Simulation summary

formula; space group; system; functional; result
scheelite-type CaSeO4; -; -; r2SCAN+rVV10; "frequency of the highest optical mode at q = 0 neglecting LO–TO splitting 869 cm^-1; dominant Raman peak position (120–400 cm⁻¹ window) 385 cm^-1; Raman scattering efficiency of the strongest peak in the 120–400 cm⁻¹ range 42.7 10⁻⁹ per cm and steradian; combined scattering efficiency of all Raman peaks from 120 to 400 cm⁻¹ (longitudinal optical phonons omitted) 105.0 10⁻⁹ per cm and steradian; integrated intensity of the strongest Raman peak between 120 and 400 cm⁻¹ relative to the whole spectrum 8 %"
calcium aluminum selenide CaAl2Se4; #66; -; r²SCAN; computed Kane energy at the minimum direct band gap 0.18 eV
NbO2I; Ama2; -; DD-r2SCANH with spin-orbit coupling; minimum direct energy gap less the fundamental gap with the dielectric-dependent hybrid DD-r²SCANH 0.23 eV
ScTiNCl2; P3m1; -; r2SCAN+rVV10; "flat-surface absorptance averaged over the solar spectrum 56 %; localised surface plasmon Q factor (−ε1/ε2) for 633 nm light 0.00; optical reflectivity at a wavelength of 633 nm 33 %"
Sr2CrSbO6; #12; -; r2SCAN+U; "electron DOS mass 0.72 mₑ; minimum energy separation to the next conduction band for states near the CBM 0.31 eV; minimum directional electron effective mass 0.68 mₑ; m*e along the heaviest axis 0.76 mₑ; interband spacing to the next-higher band at the electron band edge 0.34 eV; DOS effective mass md* for holes 4.41 mₑ"
potassium titanium tin oxide K2Ti2Sn2O7; #164; -; HSE; computed energy gap 3.1 eV
TlBa2TeO6; #12; -; r²SCAN; cell volume per atom 16 Å^3/atom
potassium phosphide KP; #19; temperature: 300; Boltzmann equation in PET-MAD, on a structure that the potential relaxed and DFT didn't; "κC/(κP + κC) at 300 K (phonon BTE, ML potential) 18 %; 4ph share of the total scattering rate of heat-carrying phonons at 300 K (phonon BTE with an ML potential) 9 %; MLIP-BTE mean free path Λ50 at 50% thermal conductivity accumulation at 300 K 7.4 nm"